Compound; Symmetry; Case; Theory; Remark; Result
bare Si0.5Ge0.5(100), with buckled dimers (p(2×2)); -; etch step Br2(g) → Br (on 1 Ge) + Br (on 1 Si) (Br2 breaking its Br-Br bond), 1.22 nm² slab model; RPBE//r2SCAN+rVV10; "not checked against measurements; one random arrangement of the alloy"; E(product) − E(separated reactants) -3.41 eV
orthorhombic CaPdAl; Pbcm, #57; after r2SCAN structural relaxation, unit cell with c < a < b; PBEsol; -; areal ballistic conductance for transport normal to the (111) plane 0.368 ×10¹⁵ S/m²
freestanding HfO2 membrane with (001) faces and 6 cation layers, derived from the polar oIII polymorph (Pca2_1); -; polar axis c, 1×2 cell, with 2 × (OH⁻ added on the positive face and H⁺ added on the negative face), doped with 1 Al for Hf and 1 F for O per 52 Å² cell, dopants in the middle layers; r2SCAN on r2SCAN+rVV10 geometries; not checked against measurements; solution energy (taking up corundum and HF and giving off monoclinic HfO2 and H2O) -0.051 eV per Al
amorphous oxide with a metal composition of In:Ga:Zn = 2:1:3; -; "H atom (neighbours Ga at 1.59 Å (which has 3 O), Zn at 1.81 Å (3 O), In at 2.39 Å (4 O); nearest O at 2.58 and 2.65 Å) at an O vacancy holding one H (charge -1; as H on metal; the missing O was bonded to 1 In, 1 Ga and 2 Zn; nearest metals In at 1.9 Å, Ga at 1.9 Å, Zn at 2.4 Å, Zn at 2.4 Å and Zn at 3.4 Å)"; HSE06 on r2SCAN geometries; "such values missed their lab check, which had only other elements; a learned potential made the glass; it may ionize in a larger cell; metals trap two of the electrons, and in HSE06 such forms are almost never as stable as charge +1"; "²H NMR quadrupolar coupling parameter C_Q 0.078 MHz; quadrupolar asymmetry 0.38"
amorphous Si3N4, surface groups: 4.3 NH2/nm² + 4.3 NH/nm²; -; "reaction [C5H7O2]* + Mo(CO)6 → [C5H7O2]Mo(CO)5* + CO at a full inhibitor layer of acetylacetone (enol) (bound by Hacac + NH2* → C5H7O2* + NH3; 3.4 per nm²), less one molecule per cell,, cell footprint 1.16 nm², gas pressure set to 10 Pa"; transition-state theory on r2SCAN+rVV10; "not checked against measurements; an unconfirmed saddle; its edge-sharing tetrahedra may be unusually reactive; one patch of a glass that a learned potential made; the slab has a lower form; with estimated vibrations"; "Arrhenius activation energy for reaction from the adsorbed state (250 °C) 1.22 eV; log10 of the pre-exponential factor for the reaction from the adsorbed state in s⁻¹ at 250 °C 12.5; log10 of the rate constant from the adsorbed state in s⁻¹ at 250 °C 0.8; log10 of the backward rate constant (s⁻¹) at 250 °C 6.0; log10 of the reactive sticking probability at 250 °C -10.5"
orthorhombic PtSi (platinum silicide); Pnma, #62; site-exchange disorder, LRO parameter 0.50, ordered = 1, random = 0; PBEsol; "the perfect host distorts too; the lattice partly rebuilt itself on relaxing; a cell changed shape, which a film might not allow; not fully relaxed"; "typical spacing from one platinum atom to the closest other platinum atom 2.78 angstrom; typical interatomic distance from platinum to the closest silicon atom 2.37 angstrom; typical spacing from one silicon atom to the closest other silicon atom 2.57 angstrom"
amorphous oxide with a metal composition of In:Ga:Zn = 4:2:3; -; Zn atom (bonded to 4 O at 1.89 to 2.02 Å), sample 6, generated by quenching, no defect introduced; r2SCAN with semicore states; "such values missed their lab check; a learned potential made the glass"; ⁶⁷Zn NMR quadrupolar coupling parameter C_Q -13.7 MHz
gaseous HfO2; -; name: hafnium dioxide; CCSD(T)//ωB97X-D3(BJ); not checked against measurements; "ionisation energy (vertical) 9.16 eV; EA_v 2.00 eV; EA_ad 2.10 eV; anion vertical electron detachment energy (VEDE) 2.15 eV"
cubic dysprosium oxide; -; indium atom occupying a dysprosium lattice site, at the 8a Wyckoff position, CN = 6 (O), d_avg = 2.28 Å, Δμi = 0 for all exchanged species, referenced to the pure elements; r2SCAN with HSE06 band edges; "the guest's 4f shell is frozen; not checked against measurements"; "midgap formation energy 5.05 eV; stable charge state q at midgap EF 0.00 e"
SiH3N(CH3)2 adsorbed on Ni/Si-terminated NiSi(111); -; -; RPBE//rev-vdW-DF2; "the same calculation in rev-vdW-DF2 missed its lab check; some starts fell apart, so it may be short-lived"; "E_ads (negative if bound) -0.09 eV; formation energy relative to CH4(g), NH3(g), SiH4(g) and H2(g) 2.04 eV"
Cl-terminated Si(001)-(2×1); -; "reaction SiH4(g) + Cl* → H* + SiH3Cl(g) (exchange with a surface group; the two bonds swap partners) at a surface Si atom, lateral cell area of 2.36 nm²"; rev-vdW-DF2//r2SCAN+rVV10; not checked against measurements; "adsorption energy of the reactant before it reacts (negative values mean binding) -0.13 eV; reaction energy from separated reactants to separated products 0.01 eV; energy of reaction from isolated reactants to adsorbed products, before any product desorbs 0.11 eV"
reaction Ti(N(CH3)2)(Cp)* → Ti(N(CH3)2)* + (Cp)* on N/Ti-terminated TiN(100); -; -; harmonic transition-state theory on optB88-vdW//rev-vdW-DF2; the same calculation in rev-vdW-DF2 missed its lab check on barriers; "base-10 logarithm of the forward reaction rate constant in s⁻¹ at 200 °C -13.1; base-10 logarithm of the forward reaction rate constant in s⁻¹ at 300 °C -8.4; base-10 logarithm of the forward reaction rate constant in s⁻¹ at 400 °C -5.1; log10 of the backward rate constant in site⁻¹ s⁻¹ at 300 °C and unit coverages 7.9"